DFT results

Calculations on Hf3Fe in Cmcm with DFT (r2SCAN) yield an energy of formation of 0.0 eV per atom.
Calculations on a (10-10)-oriented Y6RuSb2 surface in P-62m (film 7.0 angstroms in thickness) with DFT (r2SCAN) yield a surface energy of 0.9 J/m².
With r²SCAN+SOC, we obtain for a (001)-oriented SrPd2Sb surface in Pnma (film 9.5 angstroms in thickness) a density of states within about 0.2 eV of the Fermi level of 0.440 states/eV per atom.
With WC, we obtain for the (001) surface of MgRuO4 in P21/c (7.5 Å film) a density of states within about 0.2 eV of the Fermi level of 0.844 states/eV per atom.
With DFT (LDA), we obtain for the (110) surface of CdHg2Te3 in F222 (9.0 Å film) a theoretical band gap of 0.0 eV.
With hybrid DFT (HSE06), we obtain for the (100) surface of Mo2CoB2 in Immm (11.0 Å film) (remark: doubtful: it includes the strain energy of another functional's geometry) a surface energy of 4.3 J/m².
With BEEF-vdW, we obtain for Co2Al3 in P-3m1 a density of states within about 0.4 eV of the Fermi level of 0.774 states/eV per atom.
With hybrid DFT (HSE06), we obtain for the (010) surface of MgHgS2 in Cm (6.2 Å film) a theoretical band gap of 2.8 eV.
Calculations on BaSnS3 in C2/m with mBJ yield a mean electron mass of 0.50 electron masses.
With hybrid DFT (HSE06), we obtain for Ge substituting for P (site 2 of 5) in In4Ga2P5As in Cm (1 in 15) a substitution energy of 2.0 eV.
Calculations on In5GaP3As3 in Pmm2 with MS1 yield a theoretical widest gap near the Fermi level of 0.432 eV and a theoretical gap between filled and empty levels of 0.432 eV.
Calculations on Cu2AgNi3O6 in C2/m with DFT (LDA) yield a net moment of 0.2 μB per atom.